Computed values

With HSE06 on r2SCAN geometries, we obtain for an O atom (bonded to 2 Ga and 1 Zn; 2.96 Å from the defect) at an O vacancy (charge 0; the missing O was bonded to 1 In, 1 Ga and 1 Zn; nearest metals In at 1.6 Å, Ga at 1.7 Å, Zn at 2.2 Å, Zn at 3.0 Å and Ga at 3.6 Å) in a-InGaZnO₄ (remark: such values missed their lab check; a learned potential made the glass) a ¹⁷O quadrupole coupling constant (C_Q) of 4.78 MHz.